Calculated properties

At the r2SCAN+rVV10 level, the short-circuited TaN(111)/wz-Al0.67Sc0.33N(0001)/TaN(111) heterostructure with each electrode terminated by its Ta plane (8 cation planes thick, ordered alloy with zigzag chains of the rarer cation, rock-salt TaN strained to fit the film, abrupt single-domain model, polarized from bottom to top, with one N vacancy in the outermost layer at the top interface, one per 55 Å², neutral cell, planes counted from the interface that the polarization points away from) (remark: not checked against measurements; the electrode is strained by up to 5.4%; an electrode reconstructed) shows a local density of states at the Fermi energy in cation plane 7 of 0.019 per eV per cation and a local density of states at the Fermi energy in cation plane 8 of 0.057 per eV per cation.

According to HSE06 (partly with r2SCAN force constants) + T-matrix and Boltzmann transport, Co on Zn's site in ZnInGaO4 (R3m) (ordered model, neutral, 3 unpaired electrons, 1e20 defects/cm³, averaged over directions) (remark: the same calculation in r2SCAN missed its lab check; leaves out scattering by the defect's spin or reorientation; the real, disordered material conducts heat much less well; probably a little high, from the phonon mesh) has a drop in κ_lat at room temperature of 0.80 % and an increase in thermal resistivity at room temperature of 0.33 m K/kW.

According to HSE06, an O atom (bonded to 1 Si at 1.59 Å and 2 Hf at 2.08 to 2.30 Å; 5.9 Å from the defect's centre; 0.1 Å into the amorphous HfO2 from the SiO2/HfO2 interface nearest the channel's upper face) at an O vacancy (charge +2; 0.9 Å into the amorphous SiO2 from the SiO2/HfO2 interface nearest the channel's upper face) in a stack of HfO2/SiO2 on Si(001) (remark: one small model of the interface; includes a wider rearrangement of the stack; atoms move off their sites; a lower structure may be missing) has a ground-state intrinsic atomic orbital charge q_IAO of O of -0.86 e.

According to r2SCAN+rVV10//rev-vdW-DF2, the reaction cyclo[CH(SiI)CHCHCHCH]* → cyclo[CH(Si)CHCHCHCH]* + I* on Si/Ti-terminated C54-TiSi2(131) (axes a < b < c) (remark: the same calculation in rev-vdW-DF2 missed its lab check) has an activation energy (Ea) relative to the adsorbed reactant state of 0.40 eV.